First-principles data

We ran r2SCAN with HSE06 band edges on the Si_Mg defect in Mg2Si2AsP3 in C2, #5 (under the most favorable growth conditions for the defect) and found that its defect formation enthalpy with the Fermi energy at midgap is 1.14 eV.

When Pr vacancy in Cs3Pr2PmS6 in C2/m (in the growth that favours it most) is calculated with r2SCAN+rVV10 with HSE06 band edges (remark: further charges may be stable), the defect formation enthalpy with the Fermi energy at midgap is 3.21 eV.

When the Se_S defect in Sc2Se2S in C2/m, #12 (under the most favorable growth conditions for the defect) is calculated with r2SCAN with HSE06 band edges, the defect formation enthalpy with the Fermi energy at midgap is -0.01 eV.

We ran r2SCAN with HSE06 band edges on the F_S defect in 4H-ZnS (2b position, (x, y, z) = (1/3, 2/3, 0.44), growth chemical potentials giving the defect its lowest E_form) and found that its defect formation enthalpy with the Fermi energy at midgap is 1.00 eV.

We ran r2SCAN with HSE06 band edges on the Va_O defect in Sr2Bi2O2Se3 in C2/m, #12 (under the most favorable growth conditions for the defect) (remark: further charges may be stable) and found that its defect formation enthalpy with the Fermi energy at midgap is 1.43 eV.

When S vacancy in CuGePS in R3m (in the growth that favours it most) is calculated with r2SCAN with HSE06 band edges (remark: further charges may be stable), the defect formation enthalpy with the Fermi energy at midgap is 0.76 eV.

When the Va_Sn defect in Sn5W8O22 in P63/m, #176 (defect at 4f (1/3, 2/3, 0.07), optimal synthesis conditions for its formation) is calculated with r2SCAN with HSE06 band edges, the defect formation enthalpy with the Fermi energy at midgap is 1.97 eV.

We ran r2SCAN+rVV10 with HSE06 band edges on the Ru_i defect in ZB InAs (under the most favorable growth conditions for the defect) (remark: further charges may be stable) and found that its defect formation enthalpy with the Fermi energy at midgap is 3.32 eV.